Calculated properties

At the PET-MAD-S 1.6 (machine-learned potential) level, the (110) WGeSi surface (space group I4mm, no. 107) (6.9 Å film) shows a surface energy of 1.8 J/m2.
At the HSE06@PBE level, the (11-20) PbCdSTe surface (space group R3m, no. 160) (4.2 Å film) shows a computed lowest direct bandgap of 2.846 eV.
According to PBEsol, the (11-20) InY2 surface (space group P6_3/mmc, no. 194) (5.3 Å film) has a mean density of states in a window of roughly ±0.2 eV centred on EF of 1.640 states/eV per atom.
According to PBEsol, a (100) thin film of CoReB (about 8 Å thick, with Au for the outermost Co) has a computed bandgap of 0.0 eV.
According to HSE06+D3(BJ)-ATM, Zn4HgCd3Se8 (space group R3m, no. 160) has a computed largest energy gap near the Fermi level of 1.335 eV and a computed energy separation between the highest filled and lowest empty states of 1.335 eV.
At the r2SCAN+D3(BJ) level, a freestanding sheet of As2O3 (space group Fdd2, no. 43) (3 layers) shows an electron affinity of 2.2 eV.
At the PBE level, a neutral Nb vacancy in NbMoSe4 (space group P-6m2) (24-atom cell, from the pure elements) (remark: doubtful: it includes the strain energy of another functional's geometry) shows an E_f of 4.0 eV.
At the PBEsol level, neutral Vac_P (site 4 of 4) in Al3GaIn2P6 (space group Cm, no. 8) (36-atom cell) (remark: doubtful) shows a total magnetic moment per cell of 0.442 μB and a highest spin magnetic moment among all atomic sites of 0.110 μB.